When Nb4BSi (space group P4/mcc) is calculated with MACE-MPA-0 (machine-learned potential), the bulk modulus K is 212 GPa.
When Mg5HgO6 (space group C2/m) is calculated with MACE-MPA-0+D3(BJ) (machine-learned potential), the bulk modulus K is 151 GPa.
We ran PBEsol on HgB2SnO6 (space group R-3) and found that its bulk modulus K is 139 GPa.
We ran SevenNet-l3i5+D3(BJ) (machine-learned potential) on YInGa2Al2N6 (space group C2) and found that its bulk modulus K is 161 GPa.
When Mn4Co3Ni (space group I4/mmm) is calculated with PBEsol, the bulk modulus K is 205 GPa.
When Zr4Cu2Au2AlGa3 (space group Cmm2) is calculated with MACE-MPA-0 (machine-learned potential), the bulk modulus K is 101 GPa.
When Ta4V4Ga3Ge (space group P2/m) is calculated with r2SCAN, the bulk modulus K is 196 GPa.
We ran PET-OMAD-S (machine-learned potential) on Sc2Cu3AgAl6 (space group P-6m2) and found that its bulk modulus K is 101 GPa.
When Pt3Pd2Cu (space group P-3m1) is calculated with MACE-MPA-0 (machine-learned potential), the bulk modulus K is 202 GPa.
We ran MACE-MPA-0 (machine-learned potential) on NaLi3Ru4O8 (space group C2/m) and found that its bulk modulus K is 159 GPa.
When MoPd2Si3 (space group Pmc21) is calculated with PET-OMAD-S (machine-learned potential), the bulk modulus K is 185 GPa.
We ran r2SCAN on K4Pd2Te3Se (space group Cm) and found that its bulk modulus K is 25 GPa.
When Ba3MoWO9 (space group R3c) is calculated with PET-OMAD-S (machine-learned potential), the bulk modulus K is 75 GPa.
When CdHg4STe4 (space group Imm2) is calculated with PBEsol, the bulk modulus K is 44 GPa.
We ran PBEsol on SrNiCuSi (space group R3m) and found that its bulk modulus K is 78 GPa.
We ran PBEsol on SrCd6ZnAg3 (space group Amm2) and found that its bulk modulus K is 65 GPa.